First-principles data

| crystal | symmetry | case | method | remark | specific surface energy [J/m2] |
|---|---|---|---|---|---|
| AgCuZnSiTe4(110) slab | No. 82 | - | DFT (r2SCAN) | - | 0.44 |
| BaCu2Zn3 | P6/mmm | (30-31) surface | r2SCAN+rVV10 | - | 0.94 |
| Ta5Ni | C2/m | (001) surface, no spin | DFT (r2SCAN) | - | 2.55 |
| Fe2HfAl(331) slab | No. 225 | - | DFT (r2SCAN) | - | 2.07 |
| Pr2NdSi2(211) slab | No. 127 | - | DFT (r2SCAN) | - | 1.05 |
| cubic perovskite SrGeO3(310) slab | - | - | DFT (r2SCAN) | - | 1.24 |
| Hg4SiSe6(100) slab | No. 9 | - | r2SCAN+rVV10 | - | 0.34 |
| LiTi2Ir3 | P-3m1 | (01-11) surface | DFT (r2SCAN) | - | 2.77 |
| Rb2AgIn7(112) slab | No. 115 | - | DFT (r2SCAN) | - | 0.47 |
| ordered In0.5Al0.5O(0001) slab | No. 166 | different surface termination | DFT (r2SCAN) | may be polar | 1.98 |
| CeTmRu(101) slab | No. 62 | - | DFT (r2SCAN) | - | 1.30 |
| TaCoSi(210) slab | No. 62 | nonmagnetic calculation | DFT (r2SCAN) | - | 2.76 |
| ZrRh3B(210) slab | No. 221 | - | r2SCAN+rVV10 | - | 2.69 |
| AgSn2Se3(131) slab | No. 12 | - | r2SCAN+rVV10 | - | 0.45 |
| Ba3SrTa2O9(01-11) slab | No. 164 | - | DFT (r2SCAN) | perhaps lowered by a distortion | 0.91 |
| hexagonal MnSb(11-24) slab | - | - | DFT (r2SCAN) | - | 0.72 |